AM05+SOC run on MgSc2Ir (Fm-3m) finished: enthalpy of formation = -0.51 eV atom⁻¹